Computed values

reaction AlH(N(CH3)2)2* → AlH(N(CH3)2)* + N(CH3)2* on Al-terminated θ-CuAl2(001) by optB88-vdW//rev-vdW-DF2 (remark: the same calculation in rev-vdW-DF2 missed its lab check) => activation energy from the adsorbed reactant 0.50 eV, transition-state energy referenced to the vapor-phase reactant -2.24 eV
gas-phase dissociation BCl(NMe2) → BCl + NMe2 by B2GP-PLYP-D3(BJ)//ωB97X-D3(BJ) (remark: not checked against measurements) => D_0 3.79 eV
B2H6 adsorbed on amorphous Si3N4 with 4.3 NH2 and 4.3 NH per nm², coverage 0.86 per nm², intact by r²SCAN+rVV10 (remark: one small patch, and a learned potential made the glass; the surface is metastable, as it has a lower form; at best metastable, as a reacted form is lower in r2SCAN+rVV10) => net charge of the adsorbed species by Bader partitioning -0.03 e, vacuum-level change caused by the adsorbate 0.17 eV
aqueous cleavage of the Si-O bond of Si(OH)2(O⁻)-OSiH3 (a cluster model of SiO2 in an alkali) by acid hydrolysis with H3O⁺, plus 3 explicit H2O, etchant conc. 1 M, proceeding associatively by ωB97M-V/C-PCM//B3LYP-D4 (remark: this method missed its lab check) => Δ‡G at 25 °C (greatest increase from the reactants or any preceding local minimum) 82.8 kJ mol⁻¹, log10 k (Eyring, per bond, k in s⁻¹, 25 °C, 1 M etchant) -1.7
Ni single atom + 2 V_Se2 (adjacent columns) in free-standing 1H-WSe₂ monolayer by rev-vdW-DF2 on r²SCAN+rVV10 geometries (remark: the same calculation in r2SCAN+rVV10 missed its lab check) => maximum binding energy over all sites, relative to the free atom (positive = bound) 4.32 eV, ETS − E_free atom for penetration through the sheet -3.32 eV, ΔE at the most stable site, relative to an adatom on the defect-free sheet -1.54 eV, transition-state energy for passing through the sheet, relative to an adatom on the pristine sheet -0.54 eV
gaseous RhCp(NMe3)⁻, doublet, anion of: (cyclopentadienyl)(trimethylamine)rhodium by ωB97M-V//ωB97X-D3(BJ) (remark: a ground state's spin is unsure; the ion is at best metastable) => quartet-state electronic energy with respect to the doublet state 0.32 eV
bare W(110), reaction Mo(NtBu)2(NMe2)2 → Mo(NtBu)(NMe2)2* + NtBu* (Mo(NtBu)2(NMe2)2 = bis(tert-butylimido)bis(dimethylamido)molybdenum) at a full inhibitor layer of (dimethylamino)trimethylsilane (bound by SiMe3(NMe2) → SiC5H14N* + ½ H2; 2.0 per nm²), 1.48 nm² cell by r²SCAN+rVV10 (remark: not checked against measurements; from a constrained structure, not a true saddle; its electronic state is in doubt; the inhibitors move aside, over an unknown barrier) => transition-state energy referenced to the reactants at infinite separation 4.82 eV, ΔE‡ (from the adsorbed state) 5.52 eV, change in transition-state energy due to the inhibitor (inhibited − uninhibited, most favorable site on each) 10.00 eV
adsorbed BH₂OC(CH₃)(CHC(CH₃)(O)) on Ir(111) by detailed balance with unit sticking on optB88-vdW//rev-vdW-DF2 (remark: the same calculation in rev-vdW-DF2 missed its lab check on binding energies; some starts fell apart, so it may be short-lived) => base-10 logarithm of the desorption rate constant in s⁻¹ at 200 °C -1.9, base-10 logarithm of the desorption rate constant in s⁻¹ at 300 °C 1.7, base-10 logarithm of the desorption rate constant in s⁻¹ at 400 °C 4.2